Simulation summary

rev-vdW-DF2 gives a 2D sheet of VTe₂ (two layers, turned 180°, Te over Te) an ionization energy of 5.24 eV. LDA predicts that a 2D sheet of PtS₂ (two layers, parallel, S over Pt) has an ionization energy of 6.09 eV. MS2 gives a 2D sheet of ordered In₀.₅Ga₀.₅Te (remark: doubtful) an ionization energy of 5.56 eV. HSEsol gives a 2D sheet of InGaSeTe (two layers, parallel, Te over In) (remark: doubtful) an ionization energy of 6.06 eV. PBE predicts that a 2D sheet of WO₂ (two layers, turned 180°, O over W) has an ionization energy of 6.31 eV. HSE06@PBE gives a 2D sheet of GeSe (two layers, turned 180°, Ge over Ge) (remark: doubtful) an ionization energy of 5.86 eV. BLYP predicts that a 2D sheet of InS (two layers, turned 180°, S over S) has an ionization energy of 5.98 eV. optB86b-vdW gives a 2D sheet of BiSbSeTe₂ (two layers, turned 180°, Te over Se) (remark: doubtful) an ionization energy of 4.97 eV. r2SCAN+D4 predicts that a sheet of BiSbTe3 (remark: doubtful) has an ionization energy of 5.20 eV. PBE+D3(BJ) gives a 2D sheet of InSe (two layers, parallel, Se over Se) an ionization energy of 5.73 eV. LDA predicts that a 2D sheet of Bi₂Se₂Te (two layers, parallel, Se over Te) has an ionization energy of 5.81 eV. HSE06 gives a sheet of ScSbSe2Te (remark: doubtful) an ionization energy of 4.94 eV.